Computed values

crystal	space group	theory	result
TiCoIrAl	F-43m, No. 216	r2SCAN + SOC	anisotropy constant K 1.06 MJ/m³; magnetic anisotropy energy (MAE) 0.36 meV per magnetic atom
SrRhSbO6	P312	r2SCAN + SOC	anisotropy constant K -6.83 MJ/m³; magnetic anisotropy energy (MAE) -5.5 meV per magnetic atom
FePd4Ag	Pmmm, No. 47	r2SCAN + SOC	anisotropy constant K 0.0035 MJ/m³; magnetic anisotropy energy (MAE) 0.0020 meV per magnetic atom
CaGeIrO6	P-31c	r2SCAN + SOC	anisotropy constant K 16.9 MJ/m³; magnetic anisotropy energy (MAE) 12 meV per magnetic atom
Na2MnGeF6	R3, No. 146	r2SCAN + SOC	anisotropy constant K -0.0003 MJ/m³; magnetic anisotropy energy (MAE) -0.0003 meV per magnetic atom
MnIr2	Pnma, No. 62	r2SCAN + SOC	anisotropy constant K 10.4 MJ/m³; magnetic anisotropy energy (MAE) 2.7 meV per magnetic atom
Fe2Pd6Cu	Fmmm	r2SCAN + SOC	anisotropy constant K 0.0065 MJ/m³; magnetic anisotropy energy (MAE) 0.0026 meV per magnetic atom
V2CrRh	P4/mmm, No. 123	r2SCAN + SOC	anisotropy constant K -0.12 MJ/m³; magnetic anisotropy energy (MAE) -0.013 meV per magnetic atom
SrFeGe3	I4mm, No. 107	r2SCAN + SOC	anisotropy constant K -1.24 MJ/m³; magnetic anisotropy energy (MAE) -0.77 meV per magnetic atom
V3MoMn2	P4/mmm, No. 123	r2SCAN + SOC	anisotropy constant K -0.46 MJ/m³; magnetic anisotropy energy (MAE) -0.048 meV per magnetic atom
NiRh4Pt5	Pmmm	r2SCAN + SOC	anisotropy constant K 2.29 MJ/m³; magnetic anisotropy energy (MAE) 0.68 meV per magnetic atom
Fe2TaS3	P2_1/m, No. 11	r2SCAN + SOC	anisotropy constant K 0.46 MJ/m³; magnetic anisotropy energy (MAE) 0.16 meV per magnetic atom; μ₀H_a 2.2 T; magnetic hardness parameter 1.43; theoretical (BH)_max 56 kJ/m³
CaMn4Se8	R-3m	r2SCAN + SOC	anisotropy constant K -0.26 MJ/m³; magnetic anisotropy energy (MAE) -0.13 meV per magnetic atom
Ti6Fe5Pt	Cmmm	r2SCAN + SOC	anisotropy constant K 0.055 MJ/m³; magnetic anisotropy energy (MAE) 0.011 meV per magnetic atom
Fe2NiPd9	P4/mmm, No. 123	r2SCAN + SOC	anisotropy constant K -0.87 MJ/m³; magnetic anisotropy energy (MAE) -0.31 meV per magnetic atom
Zr5Mn4In	P4/mmm, No. 123	r2SCAN + SOC	anisotropy constant K 0.083 MJ/m³; magnetic anisotropy energy (MAE) 0.025 meV per magnetic atom